Simulation summary

According to HSE06, an adatom of B on free-standing monolayer 2H-MoTe2 (remark: the same atoms are lower as another defect; not checked against measurements) has a binding energy of the free neutral atom to the sheet (positive if bound) of 2.77 eV.